[Al(NMe2)3]2 adsorbed on hydroxylated α-Al2O3(0001), with 15.3 bridging OH per nm², coverage 0.73 per nm², intact by r²SCAN+rVV10 → E_def,surf 0.03 eV, E(adsorbate in adsorbed geometry) − E(relaxed free adsorbate) 0.07 eV, E_int between the deformed adsorbate and surface -1.09 eV, non-local dispersion part of the adsorption energy -0.71 eV
HCl adsorbed on Si(111), with one OH on each top Si atom, coverage 0.87 per nm², intact by r²SCAN+rVV10 (remark: partly dissociated, with a bond stretched by over 18%; an idealized termination) → E_def,surf 0.38 eV, E(adsorbate in adsorbed geometry) − E(relaxed free adsorbate) 0.68 eV, E_int between the deformed adsorbate and surface -1.62 eV, non-local dispersion part of the adsorption energy -0.13 eV, change in zero-point energy upon adsorption 0.03 eV, top harmonic vibrational wavenumber of the adsorbate 1214 cm^-1